PET-OMat-S (machine-learned potential) run on rhombohedral Pt4GeTe5 (R-3m, rhombohedral) finished: elastic constant C44 = 59.52 GPa, polycrystalline Poisson's ratio ν (Hill average) = 0.341, longitudinal wave velocity of the polycrystalline aggregate = 3.479 km/s, vt (polycrystal) = 1.708 km/s, Debye temperature derived from elastic moduli = 202.2 K
HSE06 hybrid DFT run on tetragonal Li5HCl4 (I4/mmm, tetragonal), +2% [110] uniaxial strain finished: computed E_gap = 5.81 eV
r2SCAN meta-GGA run on monoclinic MnSr2O3 (C2/c, monoclinic), (001) in-plane biaxial strain of +1% (remark: not the ground state) finished: lattice parameter a = 5.705 Å, unit cell dimension b = 11.20 Å, c lattice constant = 11.91 Å, volumetric mass density = 4.866 g/cc, mean nearest-neighbour distance = 2.167 Å, smallest first-neighbour distance of strontium = 2.461 Å
r2SCAN meta-GGA run on orthorhombic WUB4 (Cmmm, orthorhombic), biaxially strained by +3% in the (001) plane, cell otherwise fixed finished: average DOS within approximately ±0.4 eV of the Fermi level = 0.475 states/eV per atom, spin polarisation of the electronic states near the Fermi level = 31.90 %
DFT (PBEsol) run on tetragonal InFe4Ti3 (P4/mmm, tetragonal) finished: computed E_gap = 0.00 eV
r2SCAN+rVV10 run on monoclinic SnHfSeTe3 (Pm, monoclinic) finished: ΔHf = -0.65 eV/atom
optB88-vdW run on ZrFeSi (P4/nmm) (remark: doubtful: it includes the strain energy of another functional's geometry) finished: ΔHf = -0.71 eV/atom
LDA (VWN) run on tetragonal USbSe (P4/nmm, tetragonal) finished: average DOS within approximately ±0.2 eV of the Fermi level = 2.281 states/eV per atom, spin polarisation of the electronic states near the Fermi level = 84.19 %, highest spin magnetic moment among all atomic sites = 2.233 μB; vs experimental value: ordered moment = 1.5 μB (ZrSiS type, for U)
PBEsol+DMFT run on tetragonal AuRuMn2Sb2 (P-4m2, tetragonal), +2% [110] uniaxial strain finished: maximum PM-phase persistent d-shell moment = 3.777 μB, largest instantaneous d-shell magnetic moment = 3.891 μB
r2SCAN+D3(BJ) run on orthorhombic Bi4Ti (Ibam, orthorhombic) finished: average DOS within approximately ±0.4 eV of the Fermi level = 0.604 states/eV per atom
PBEsol+DMFT run on BaFeS2O8 (P-3m1), +1.5% uniaxial strain along [0001] finished: maximum PM-phase persistent d-shell moment = 3.872 μB, largest instantaneous d-shell magnetic moment = 3.889 μB
PET-OMat-S (machine-learned potential) run on tetragonal AuPt4Zr5 (P4/mmm, tetragonal) finished: lowest zone-centre optic mode frequency (negative when imaginary) = 34.50 cm⁻¹
DFT-LDA run on monoclinic C10H10Cl4N2Pt (C2/m, monoclinic), under 6 GPa pressure finished: directionally averaged hole effective mass (harmonic mean) = 2.869 m0
HSE06 hybrid DFT run on NaLiZnSe2 (P3m1) finished: CBM effective mass = 0.17 m0
r2SCAN meta-GGA run on tetragonal Ru8W (I4/mmm, tetragonal) finished: average DOS within approximately ±0.2 eV of the Fermi level = 1.067 states/eV per atom
DFT (PBEsol) run on cubic AlPtV6 (Pm-3, cubic) finished: volume per atom = 13.4 Å³/atom